Simulation summary

| compound | symmetry | observed | theory | calculated band gap [eV] |
|---|---|---|---|---|
| monoclinic As | C2/m | As (grey amorphous): band gap = 1.2 eV (300 K) | HSE06+D3(BJ) | 0.00 |